SnGeS2, freestanding sheet, -1.5% uniaxial strain in its plane, at right angles to a shortest lattice vector; rev-vdW-DF2; conduction band minimum below the vacuum level 3.9 eV
TiSnS4, freestanding sheet, on the lattice of ZrSnS4; PBE; conduction band minimum below the vacuum level 6.3 eV